With scalar-relativistic ωB97M-V, we obtain for a single gas-phase pair of neutral He and Nb atoms (lowest-energy state found, classical scattering from the repulsive branch, as a function of c.m. collision energy) (remark: not checked against measurements) a momentum transfer cross-section σ_mt at a collision energy of 100 eV of 1.63 Å², a momentum transfer cross-section σ_mt at a collision energy of 300 eV of 0.813 Å², a momentum transfer cross-section σ_mt at a collision energy of 1000 eV of 0.320 Å² and a momentum transfer cross-section σ_mt at a collision energy of 3000 eV of 0.110 Å².
Calculations on a single gas-phase pair of neutral Sr and Cd atoms (lowest-energy state found, classical scattering from the repulsive branch, as a function of c.m. collision energy) with scalar-relativistic MP2 (remark: not checked against measurements; less sure, as one determinant describes the pair poorly) yield a momentum transfer cross-section σ_mt at a collision energy of 100 eV of 5.06 Å², a momentum transfer cross-section σ_mt at a collision energy of 300 eV of 3.16 Å², a momentum transfer cross-section σ_mt at a collision energy of 1000 eV of 1.79 Å² and a momentum transfer cross-section σ_mt at a collision energy of 3000 eV of 0.941 Å².
Calculations on a single gas-phase pair of neutral Ne and Sc atoms (lowest-energy state found, classical scattering from the repulsive branch, as a function of c.m. collision energy) with scalar-relativistic PBE0 (remark: not checked against measurements) yield a momentum transfer cross-section σ_mt at a collision energy of 100 eV of 2.57 Å², a momentum transfer cross-section σ_mt at a collision energy of 300 eV of 1.37 Å², a momentum transfer cross-section σ_mt at a collision energy of 1000 eV of 0.654 Å² and a momentum transfer cross-section σ_mt at a collision energy of 3000 eV of 0.271 Å².
Calculations on a single gas-phase pair of neutral Os and Au atoms (lowest-energy state found, classical scattering from the repulsive branch, as a function of c.m. collision energy) with scalar-relativistic r²SCAN (remark: not checked against measurements) yield a momentum transfer cross-section σ_mt at a collision energy of 100 eV of 5.55 Å², a momentum transfer cross-section σ_mt at a collision energy of 300 eV of 3.73 Å², a momentum transfer cross-section σ_mt at a collision energy of 1000 eV of 2.26 Å² and a momentum transfer cross-section σ_mt at a collision energy of 3000 eV of 1.33 Å².
Calculations on an isolated pair of neutral Be and Ne atoms (lowest electronic state found, classical scattering by the repulsive part of the potential, by centre-of-mass energy) with scalar-relativistic PBE0 (remark: not checked against measurements) yield a momentum transfer cross-section σ_mt at a collision energy of 100 eV of 1.24 Å², a momentum transfer cross-section σ_mt at a collision energy of 300 eV of 0.606 Å², a momentum transfer cross-section σ_mt at a collision energy of 1000 eV of 0.199 Å² and a momentum transfer cross-section σ_mt at a collision energy of 3000 eV of 0.0627 Å².
With scalar-relativistic MP2, we obtain for an isolated pair of neutral Ar and Se atoms (lowest electronic state found, classical scattering by the repulsive part of the potential, by centre-of-mass energy) (remark: not checked against measurements) a momentum transfer cross-section σ_mt at a collision energy of 100 eV of 3.92 Å², a momentum transfer cross-section σ_mt at a collision energy of 300 eV of 2.30 Å² and a momentum transfer cross-section σ_mt at a collision energy of 1000 eV of 1.11 Å².
With scalar-relativistic Hartree-Fock, we obtain for a single gas-phase pair of neutral F and Ne atoms (lowest-energy state found, classical scattering from the repulsive branch, as a function of c.m. collision energy) (remark: not checked against measurements) a momentum transfer cross-section σ_mt at a collision energy of 100 eV of 1.62 Å², a momentum transfer cross-section σ_mt at a collision energy of 300 eV of 0.864 Å², a momentum transfer cross-section σ_mt at a collision energy of 1000 eV of 0.383 Å² and a momentum transfer cross-section σ_mt at a collision energy of 3000 eV of 0.143 Å².
With scalar-relativistic LDA, we obtain for an isolated pair of neutral H atoms (lowest electronic state found, classical scattering by the repulsive part of the potential, by centre-of-mass energy) (remark: not checked against measurements) a momentum transfer cross-section σ_mt at a collision energy of 100 eV of 0.0543 Å².
With scalar-relativistic Hartree-Fock, we obtain for a single gas-phase pair of neutral Ne and Tc atoms (lowest-energy state found, classical scattering from the repulsive branch, as a function of c.m. collision energy) (remark: not checked against measurements) a momentum transfer cross-section σ_mt at a collision energy of 100 eV of 3.20 Å², a momentum transfer cross-section σ_mt at a collision energy of 300 eV of 1.79 Å², a momentum transfer cross-section σ_mt at a collision energy of 1000 eV of 0.909 Å² and a momentum transfer cross-section σ_mt at a collision energy of 3000 eV of 0.424 Å².
Calculations on an isolated pair of neutral Al and Kr atoms (lowest electronic state found, classical scattering by the repulsive part of the potential, by centre-of-mass energy) with scalar-relativistic ωB97M-V (remark: not checked against measurements) yield a momentum transfer cross-section σ_mt at a collision energy of 100 eV of 3.80 Å², a momentum transfer cross-section σ_mt at a collision energy of 300 eV of 2.06 Å², a momentum transfer cross-section σ_mt at a collision energy of 1000 eV of 1.00 Å² and a momentum transfer cross-section σ_mt at a collision energy of 3000 eV of 0.457 Å².
Calculations on a single gas-phase pair of neutral Te and Pt atoms (lowest-energy state found, classical scattering from the repulsive branch, as a function of c.m. collision energy) with scalar-relativistic r²SCAN (remark: not checked against measurements) yield a momentum transfer cross-section σ_mt at a collision energy of 100 eV of 5.68 Å², a momentum transfer cross-section σ_mt at a collision energy of 300 eV of 3.82 Å², a momentum transfer cross-section σ_mt at a collision energy of 1000 eV of 2.21 Å² and a momentum transfer cross-section σ_mt at a collision energy of 3000 eV of 1.25 Å².
With scalar-relativistic LDA, we obtain for a single gas-phase pair of neutral Ti and Lu atoms (lowest-energy state found, classical scattering from the repulsive branch, as a function of c.m. collision energy) (remark: not checked against measurements) a momentum transfer cross-section σ_mt at a collision energy of 100 eV of 3.94 Å², a momentum transfer cross-section σ_mt at a collision energy of 300 eV of 2.53 Å², a momentum transfer cross-section σ_mt at a collision energy of 1000 eV of 1.43 Å² and a momentum transfer cross-section σ_mt at a collision energy of 3000 eV of 0.767 Å².
With scalar-relativistic r²SCAN, we obtain for a single gas-phase pair of neutral Ar and Rb atoms (lowest-energy state found, classical scattering from the repulsive branch, as a function of c.m. collision energy) (remark: not checked against measurements) a momentum transfer cross-section σ_mt at a collision energy of 100 eV of 4.54 Å², a momentum transfer cross-section σ_mt at a collision energy of 300 eV of 2.54 Å², a momentum transfer cross-section σ_mt at a collision energy of 1000 eV of 1.19 Å² and a momentum transfer cross-section σ_mt at a collision energy of 3000 eV of 0.570 Å².
Calculations on a single gas-phase pair of neutral He and S atoms (lowest-energy state found, classical scattering from the repulsive branch, as a function of c.m. collision energy) with scalar-relativistic PBE0 (remark: not checked against measurements) yield a momentum transfer cross-section σ_mt at a collision energy of 100 eV of 1.08 Å², a momentum transfer cross-section σ_mt at a collision energy of 300 eV of 0.518 Å², a momentum transfer cross-section σ_mt at a collision energy of 1000 eV of 0.166 Å² and a momentum transfer cross-section σ_mt at a collision energy of 3000 eV of 0.0478 Å².
Calculations on an isolated pair of neutral B and Au atoms (lowest electronic state found, classical scattering by the repulsive part of the potential, by centre-of-mass energy) with scalar-relativistic ωB97M-V (remark: not checked against measurements) yield a momentum transfer cross-section σ_mt at a collision energy of 100 eV of 2.60 Å², a momentum transfer cross-section σ_mt at a collision energy of 300 eV of 1.56 Å², a momentum transfer cross-section σ_mt at a collision energy of 1000 eV of 0.757 Å² and a momentum transfer cross-section σ_mt at a collision energy of 3000 eV of 0.344 Å².
With scalar-relativistic PBE0, we obtain for an isolated pair of neutral Ca and As atoms (lowest electronic state found, classical scattering by the repulsive part of the potential, by centre-of-mass energy) (remark: not checked against measurements) a momentum transfer cross-section σ_mt at a collision energy of 100 eV of 3.92 Å², a momentum transfer cross-section σ_mt at a collision energy of 300 eV of 2.30 Å², a momentum transfer cross-section σ_mt at a collision energy of 1000 eV of 1.12 Å² and a momentum transfer cross-section σ_mt at a collision energy of 3000 eV of 0.556 Å².
With scalar-relativistic MP2, we obtain for an isolated pair of neutral Co atoms (lowest electronic state found, classical scattering by the repulsive part of the potential, by centre-of-mass energy) (remark: not checked against measurements; far from CCSD(T), as second order isn't enough) a momentum transfer cross-section σ_mt at a collision energy of 100 eV of 3.00 Å², a momentum transfer cross-section σ_mt at a collision energy of 300 eV of 1.91 Å², a momentum transfer cross-section σ_mt at a collision energy of 1000 eV of 1.05 Å² and a momentum transfer cross-section σ_mt at a collision energy of 3000 eV of 0.559 Å².
Calculations on a single gas-phase pair of neutral Ar and Mn atoms (lowest-energy state found, classical scattering from the repulsive branch, as a function of c.m. collision energy) with scalar-relativistic CCSD(T) (remark: not checked against measurements) yield a momentum transfer cross-section σ_mt at a collision energy of 100 eV of 3.25 Å², a momentum transfer cross-section σ_mt at a collision energy of 300 eV of 1.85 Å², a momentum transfer cross-section σ_mt at a collision energy of 1000 eV of 0.947 Å² and a momentum transfer cross-section σ_mt at a collision energy of 3000 eV of 0.442 Å².
With scalar-relativistic MP2, we obtain for a single gas-phase pair of neutral Cr and As atoms (lowest-energy state found, classical scattering from the repulsive branch, as a function of c.m. collision energy) (remark: not checked against measurements; less sure, as one determinant describes the pair poorly) a momentum transfer cross-section σ_mt at a collision energy of 100 eV of 3.71 Å², a momentum transfer cross-section σ_mt at a collision energy of 300 eV of 2.28 Å² and a momentum transfer cross-section σ_mt at a collision energy of 1000 eV of 1.17 Å².
Calculations on a single gas-phase pair of neutral Ar and Bi atoms (lowest-energy state found, classical scattering from the repulsive branch, as a function of c.m. collision energy) with scalar-relativistic r²SCAN (remark: not checked against measurements) yield a momentum transfer cross-section σ_mt at a collision energy of 100 eV of 5.08 Å², a momentum transfer cross-section σ_mt at a collision energy of 300 eV of 3.03 Å², a momentum transfer cross-section σ_mt at a collision energy of 1000 eV of 1.59 Å² and a momentum transfer cross-section σ_mt at a collision energy of 3000 eV of 0.811 Å².
Calculations on a single gas-phase pair of neutral Fe and Cu atoms (lowest-energy state found, classical scattering from the repulsive branch, as a function of c.m. collision energy) with scalar-relativistic PBE0 (remark: not checked against measurements) yield a momentum transfer cross-section σ_mt at a collision energy of 100 eV of 3.28 Å², a momentum transfer cross-section σ_mt at a collision energy of 300 eV of 2.01 Å², a momentum transfer cross-section σ_mt at a collision energy of 1000 eV of 1.07 Å² and a momentum transfer cross-section σ_mt at a collision energy of 3000 eV of 0.566 Å².
With scalar-relativistic ωB97M-V, we obtain for a single gas-phase pair of neutral Ru and Sn atoms (lowest-energy state found, classical scattering from the repulsive branch, as a function of c.m. collision energy) (remark: not checked against measurements) a momentum transfer cross-section σ_mt at a collision energy of 100 eV of 5.28 Å², a momentum transfer cross-section σ_mt at a collision energy of 300 eV of 3.39 Å², a momentum transfer cross-section σ_mt at a collision energy of 1000 eV of 1.89 Å² and a momentum transfer cross-section σ_mt at a collision energy of 3000 eV of 1.04 Å².
Calculations on a single gas-phase pair of neutral Mg and Lu atoms (lowest-energy state found, classical scattering from the repulsive branch, as a function of c.m. collision energy) with scalar-relativistic ωB97M-V (remark: not checked against measurements) yield a momentum transfer cross-section σ_mt at a collision energy of 100 eV of 3.85 Å², a momentum transfer cross-section σ_mt at a collision energy of 300 eV of 2.19 Å², a momentum transfer cross-section σ_mt at a collision energy of 1000 eV of 1.12 Å² and a momentum transfer cross-section σ_mt at a collision energy of 3000 eV of 0.561 Å².
Calculations on a single gas-phase pair of neutral Xe and Ir atoms (lowest-energy state found, classical scattering from the repulsive branch, as a function of c.m. collision energy) with scalar-relativistic MP2 (remark: not checked against measurements) yield a momentum transfer cross-section σ_mt at a collision energy of 100 eV of 5.79 Å², a momentum transfer cross-section σ_mt at a collision energy of 300 eV of 3.86 Å², a momentum transfer cross-section σ_mt at a collision energy of 1000 eV of 2.24 Å² and a momentum transfer cross-section σ_mt at a collision energy of 3000 eV of 1.26 Å².
With scalar-relativistic r²SCAN, we obtain for an isolated pair of neutral Tc and Lu atoms (lowest electronic state found, classical scattering by the repulsive part of the potential, by centre-of-mass energy) (remark: not checked against measurements) a momentum transfer cross-section σ_mt at a collision energy of 100 eV of 4.58 Å², a momentum transfer cross-section σ_mt at a collision energy of 300 eV of 3.11 Å², a momentum transfer cross-section σ_mt at a collision energy of 1000 eV of 1.86 Å² and a momentum transfer cross-section σ_mt at a collision energy of 3000 eV of 1.05 Å².
Calculations on a single gas-phase pair of neutral Mn and Hg atoms (lowest-energy state found, classical scattering from the repulsive branch, as a function of c.m. collision energy) with scalar-relativistic r²SCAN (remark: not checked against measurements) yield a momentum transfer cross-section σ_mt at a collision energy of 100 eV of 4.66 Å², a momentum transfer cross-section σ_mt at a collision energy of 300 eV of 2.87 Å², a momentum transfer cross-section σ_mt at a collision energy of 1000 eV of 1.61 Å² and a momentum transfer cross-section σ_mt at a collision energy of 3000 eV of 0.890 Å².
Calculations on a single gas-phase pair of neutral Ne and Mn atoms (lowest-energy state found, classical scattering from the repulsive branch, as a function of c.m. collision energy) with scalar-relativistic ωB97M-V (remark: not checked against measurements) yield a momentum transfer cross-section σ_mt at a collision energy of 100 eV of 2.59 Å², a momentum transfer cross-section σ_mt at a collision energy of 300 eV of 1.38 Å², a momentum transfer cross-section σ_mt at a collision energy of 1000 eV of 0.657 Å² and a momentum transfer cross-section σ_mt at a collision energy of 3000 eV of 0.296 Å².
With scalar-relativistic CCSD(T), we obtain for the Tc + Tc system (two neutral atoms in free space) (lowest-energy state found, classical scattering from the repulsive branch, as a function of c.m. collision energy) (remark: not checked against measurements; less sure, as one determinant describes the pair poorly) a momentum transfer cross-section σ_mt at a collision energy of 100 eV of 4.37 Å², a momentum transfer cross-section σ_mt at a collision energy of 300 eV of 2.97 Å², a momentum transfer cross-section σ_mt at a collision energy of 1000 eV of 1.76 Å² and a momentum transfer cross-section σ_mt at a collision energy of 3000 eV of 0.943 Å².
Calculations on a single gas-phase pair of neutral Sb and Tl atoms (lowest-energy state found, classical scattering from the repulsive branch, as a function of c.m. collision energy) with scalar-relativistic PBE0 (remark: not checked against measurements) yield a momentum transfer cross-section σ_mt at a collision energy of 100 eV of 5.87 Å², a momentum transfer cross-section σ_mt at a collision energy of 300 eV of 3.92 Å², a momentum transfer cross-section σ_mt at a collision energy of 1000 eV of 2.29 Å² and a momentum transfer cross-section σ_mt at a collision energy of 3000 eV of 1.28 Å².
Calculations on a single gas-phase pair of neutral S and Tc atoms (lowest-energy state found, classical scattering from the repulsive branch, as a function of c.m. collision energy) with scalar-relativistic Hartree-Fock (remark: not checked against measurements) yield a momentum transfer cross-section σ_mt at a collision energy of 100 eV of 3.85 Å², a momentum transfer cross-section σ_mt at a collision energy of 300 eV of 2.36 Å², a momentum transfer cross-section σ_mt at a collision energy of 1000 eV of 1.20 Å² and a momentum transfer cross-section σ_mt at a collision energy of 3000 eV of 0.575 Å².
With scalar-relativistic ωB97M-V, we obtain for a single gas-phase pair of neutral O and Os atoms (lowest-energy state found, classical scattering from the repulsive branch, as a function of c.m. collision energy) (remark: not checked against measurements) a momentum transfer cross-section σ_mt at a collision energy of 100 eV of 2.70 Å², a momentum transfer cross-section σ_mt at a collision energy of 300 eV of 1.73 Å², a momentum transfer cross-section σ_mt at a collision energy of 1000 eV of 0.933 Å² and a momentum transfer cross-section σ_mt at a collision energy of 3000 eV of 0.455 Å².
With scalar-relativistic ωB97M-V, we obtain for a single gas-phase pair of neutral Ni and Tl atoms (lowest-energy state found, classical scattering from the repulsive branch, as a function of c.m. collision energy) (remark: not checked against measurements) a momentum transfer cross-section σ_mt at a collision energy of 100 eV of 4.70 Å², a momentum transfer cross-section σ_mt at a collision energy of 300 eV of 2.99 Å², a momentum transfer cross-section σ_mt at a collision energy of 1000 eV of 1.68 Å² and a momentum transfer cross-section σ_mt at a collision energy of 3000 eV of 0.935 Å².